Compound; Symmetry; Case; Theory; IP [eV]
delafossite CuYO2 (01-12); R-3m; O termination above YCu, from the bulk band edges; DFT (r2SCAN); 4.72
stannite copper magnesium tin sulfide (102); -; Cu2MgSnS4 termination above Cu2MgSnS4, from the bulk band edges; DFT (r2SCAN); 5.38
VCa2O4 (111); Pbam; 2 O termination above CaO, from the bulk band edges; r²SCAN+U; 3.90
InGdBa3S6 (11-20); R-3c; 2 Ba termination above 2 S, from the bulk band edges; hybrid DFT (HSE06); 4.63
4H-strontium manganite (10-12); P6_3/mmc; a half-occupied layer of O termination above Mn, from the bulk band edges; hybrid DFT (HSE06); 6.96
hafnium titanate (010); Cmmm; O termination above HfTiO2, from the bulk band edges; hybrid DFT (HSE06); 8.24
Rb2AgS3C3N3 (110); P2_1/c; Rb termination above N and N, from the bulk band edges; hybrid DFT (HSE06); 5.59
Ca5Si2O11C (010); P2_1/c; a half-occupied layer of Ca4O2 termination above CaO2, CaO4, O2C, SiO, Ca2Si2O2, SiO, O2C, CaO4, CaO2, Ca4O2 and CaO2, from the bulk band edges; hybrid DFT (HSE06); 5.83